First-principles data

r²SCAN+rVV10 run on Si-doped polar orthorhombic (Pca2_1) HfO₂ with Si on 3.12% of the cation sites and uncompensated vacancies on 3.12% of the O sites, 0 GPa, Hf₃₁SiO₆₂ quasirandom supercell, single configuration, single domain, 1-axis on the long axis, 3-axis on the polarization vector as defined from cubic fluorite (remark: not checked against measurements) finished: e33 = -1.59 C/m2, e31 = -1.40 C/m2, e32 = -1.24 C/m2, e15 = -0.20 C/m2, e24 = 0.76 C/m2
ωB97M-V//ωB97X-D3(BJ) run on reactant complex (RC) for the ligand-exchange reaction AlF₃ + Al(CH₃)₃ → Al(CH₃)F₂ + Al(CH₃)₂F in the gas phase, in the singlet electronic state (remark: not checked against measurements) finished: 298 K enthalpy referenced to the isolated reactants = -65.1 kJ/mol